DFT results

Mg2RuH4 (space group Cmcm) by DFT (r2SCAN) => net magnetic moment 0.0 μB per atom
TiTa$_2$S$_6$ (space group P-31m, no. 162) by vdW-DF-cx => net magnetic moment 0.0 μB per atom
ZrNbGe$_2$ (space group Cmcm, no. 63) by DFT (r2SCAN) => net magnetic moment 0.0 μB per atom
Sb$_8$O$_{11}$ (space group Imm2, no. 44) by DFT (r2SCAN) => net magnetic moment 0.0 μB per atom
K$_3$BN$_2$ (space group R-3c, no. 167) by DFT (r2SCAN) => net magnetic moment 0.0 μB per atom
ZnVO$_2$(PO$_4$) (space group P1, no. 1) by DFT (r2SCAN) => net magnetic moment 0.0 μB per atom
o-ZrRuP by DFT (r2SCAN) => net magnetic moment 0.0 μB per atom
ScIn$_2$GaBr$_6$ (space group Fm-3m, no. 225) by DFT (r2SCAN) => net magnetic moment 0.0 μB per atom
NeRh$_4$P$_{12}$ (space group Im-3, no. 204) by DFT (r2SCAN) => net magnetic moment 0.0 μB per atom
ZnP$_2$ (space group I4$_1$22, no. 98) by r2SCAN+rVV10 => net magnetic moment 0.0 μB per atom
SbAsTe$_2$I$_2$ (space group P3m1, no. 156) by r2SCAN+rVV10 => net magnetic moment 0.0 μB per atom
Rb2Mo3As3 (space group P-6m2) by r2SCAN+rVV10 => net magnetic moment 0.0 μB per atom
SrGe$_2$As$_2$ (space group R-3m, no. 166) by vdW-DF3-opt2 => net magnetic moment 0.0 μB per atom
LaCoH$_3$ (space group Pm-3m, no. 221) by DFT (r2SCAN) => net magnetic moment 0.0 μB per atom
K$_4$AgPbBi$_2$ (space group Pma2, no. 28) by r2SCAN+rVV10 => net magnetic moment 0.0 μB per atom
TaS$_3$ (space group P2$_1$/m, no. 11) by vdW-DF3-opt2 => net magnetic moment 0.0 μB per atom
RbCaI$_3$ (space group R-3c, no. 167) by r2SCAN+rVV10 => net magnetic moment 0.0 μB per atom
TiMo2Sn (space group I4/mmm) by DFT (r2SCAN) => net magnetic moment 0.0 μB per atom
InGaO$_3$ (space group R-3, no. 148) by DFT (r2SCAN) => net magnetic moment 0.0 μB per atom
CsCu$_3$ZnTe$_3$ (space group R3m, no. 160) by r2SCAN+rVV10 => net magnetic moment 0.0 μB per atom
ordered MgIn$_{0.5}$Ga$_{0.5}$ (space group Fm-3m, no. 225) by DFT (r2SCAN) => net magnetic moment 0.0 μB per atom
RbIr4P3 (space group P4/mmm) by DFT (r2SCAN) => net magnetic moment 0.0 μB per atom
NbTcO$_6$ (space group R3, no. 146) by vdW-DF-cx => net magnetic moment 0.0 μB per atom
Tl4GeS4 (space group Cc) by r2SCAN+rVV10 => net magnetic moment 0.0 μB per atom
Na2BaHgSb2 (space group P3m1) by DFT (r2SCAN) => net magnetic moment 0.0 μB per atom
LaNi$_5$Sb$_3$ (space group P4/mmm, no. 123) by DFT (r2SCAN) => net magnetic moment 0.0 μB per atom
Ti$_4$Tc (space group I4/m, no. 87) by DFT (r2SCAN) => net magnetic moment 0.0 μB per atom
Li$_2$Sn$_2$Te$_3$ (space group R-3m, no. 166) by r2SCAN+rVV10 => net magnetic moment 0.0 μB per atom
Cs$_4$MgBr$_6$ (space group P4/mnc, no. 128) by DFT (r2SCAN) => net magnetic moment 0.0 μB per atom
K5Pd2As2 (space group Cmcm) by r2SCAN+rVV10 => net magnetic moment 0.0 μB per atom
ThPtAl (space group P-62m, no. 189) by DFT (r2SCAN) => net magnetic moment 0.0 μB per atom
Ti2MoTc (space group Fm-3m) by DFT (PBEsol) => net magnetic moment 0.0 μB per atom